Calculations on CoSi on CdTe(001) with r²SCAN with HSE06 band edges (remark: this method failed a lab check: a barrier's change between two contacts on one III–V crystal; this method failed a lab check: a barrier's change between two nitrides or other such compounds on Si or Ge) yield an n-type SBH of 0.382 eV and a p-type SBH of 0.861 eV.
Calculations on Sb2Se3(101) (Pnma) contacted by Pb(100) (Fm-3m), fit 2 with r²SCAN+rVV10 with HSE06 band edges (remark: this method failed a lab check: a barrier's change between two metals on one substrate) yield an n-type SBH of -0.0247 eV and a p-type SBH of 1.37 eV.
Calculations on BaTiO3(010) (Amm2) contacted by Hf2Te(001) (C2/m) with r²SCAN+rVV10 with HSE06 band edges (remark: this method failed a lab check: a barrier's change between two metals on one substrate) yield an n-type SBH of 0.166 eV and a p-type SBH of 3.35 eV.
Calculations on Na2HgO2(110) (I4/mmm) contacted by Ni2Si(101) (Pnma) with r²SCAN+rVV10 with HSE06 band edges (remark: this method failed a lab check: a barrier's change between two metals on one substrate) yield an n-type SBH of 0.411 eV and a p-type SBH of 2.38 eV.
Calculations on Sc on InAlAs2(001) with r²SCAN with HSE06 band edges (remark: this method failed a lab check: a barrier's change between two contacts on one III–V crystal; this method failed a lab check: a barrier's change between two nitrides or other such compounds on Si or Ge) yield an n-type SBH of 0.425 eV and a p-type SBH of 0.935 eV.
With r²SCAN+rVV10 with HSE06 band edges, we obtain for the Pd(110)/SnS monolayer junction (remark: the sheet didn't stay whole; this method failed a lab check: a barrier's change between two contacts, against spectra) an n-type SBH of 0.909 eV and a p-type SBH of 1.23 eV.
With r²SCAN+rVV10 with HSE06 band edges, we obtain for CaPdF6(01-12) (R-3) contacted by Hf2S(0001) (P6_3/mmc) (remark: this method failed a lab check: a barrier's change between two metals on one substrate) an n-type SBH of 1.32 eV and a p-type SBH of 3.11 eV.
With r²SCAN+rVV10 with HSE06 band edges, we obtain for CuI(0001)A (P6_3mc) contacted by TaGe2(0001) (P6_222) (remark: this method failed a lab check: a barrier's change between two metals on one substrate) an n-type SBH of 1.64 eV and a p-type SBH of 0.957 eV.
With r²SCAN+rVV10 with HSE06 band edges, we obtain for ZrSiO4(110) (I4_1/amd) contacted by Ti(10-10) (P6_3/mmc) (remark: this method failed a lab check: a barrier's change between two metals on one substrate) an n-type SBH of 1.43 eV and a p-type SBH of 5.06 eV.
Calculations on ErNiSb(100) (F-43m) contacted by TaMoN(001) (P4/nmm) with r²SCAN+rVV10 with HSE06 band edges (remark: this method failed a lab check: a barrier's change between two metals on one substrate; 4f levels left out) yield an n-type SBH of 0.201 eV and a p-type SBH of 0.196 eV.
With r²SCAN+rVV10 with HSE06 band edges, we obtain for CdSe(110) (F-43m) contacted by ScSi(001) (Cmcm) (remark: this method failed a lab check: a barrier's change between two metals on one substrate) an n-type SBH of -0.377 eV and a p-type SBH of 1.77 eV.
Calculations on a Cu/ZnTe(110) Schottky junction with r²SCAN with HSE06 band edges (remark: this method failed a lab check: a barrier's change between two contacts on one III–V crystal; this method failed a lab check: a barrier's change between two nitrides or other such compounds on Si or Ge) yield an n-type SBH of 1.06 eV and a p-type SBH of 0.902 eV.